Calculated properties

Q: What does LAK give for Sn3InAu (Cc, #9)?
A: The density of states within about 0.2 eV of the Fermi energy is 0.340 states/eV per atom.